Compound & Space group & Theory & Result \\
\hline
monoclinic NaLiZrSe$_{3}$ & P2$_{1}$/m & DFT-r2SCAN & m$_{e}$*[010] 0.43 mₑ; effective mass of electrons at an angle of 14° to the crystallographic c axis 5.5 mₑ; electron eff. mass (14° off the (100) normal) 12 mₑ \\
monoclinic KSbP$_{2}$Se$_{6}$ & P2$_{1}$ & r2SCAN+rVV10 & m$_{e}$*[010] 2.2 mₑ; effective mass m$_{n}$* for electrons 26° away from [10$\bar{1}$] 2.8 mₑ; effective mass m$_{n}$* for electrons 5° away from [101] 4.4 mₑ \\
trigonal NpVI$_{6}$ & P$\bar{3}$1m & r2SCAN+U+rVV10 & m$_{e}$* (∥ ab) 29 mₑ; electron effective mass along [001] 2.1 mₑ \\
orthorhombic PbSbO$_{2}$Br & Cmcm & DFT-r2SCAN & electron effective mass along [001] 0.27 mₑ; effective electron mass in the a direction 0.31 mₑ; m$_{e}$*[010] 0.52 mₑ \\
monoclinic SnIrSe & P2$_{1}$/c & DFT-r2SCAN & electron effective mass m$_{e}$* at 18° from a 1.7 mₑ; electron effective mass along a direction 18° from the reciprocal axis c* 2.3 mₑ; m$_{e}$*[010] 2.3 mₑ \\
monoclinic Mg$_{3}$VO$_{4}$ & P2/c & r2SCAN+U & electron effective mass m$_{e}$* at 30° from a 0.38 mₑ; m$_{e}$*[010] 0.39 mₑ; electron effective mass along a direction 30° from the reciprocal axis c* 0.39 mₑ \\
α-sodium hexahydroaluminate & - & DFT-r2SCAN & m$_{e}$*[010] 0.41 mₑ; electron effective mass along a direction 15° from the reciprocal axis c* 0.46 mₑ; electron effective mass m$_{e}$* at 15° from a 0.51 mₑ \\
tetragonal Cs$_{3}$In$_{5}$Ga$_{4}$ & I$\bar{4}$m2 & DFT-r2SCAN & m$_{e}$* (∥ ab) 0.10 mₑ; electron effective mass along [001] 0.26 mₑ \\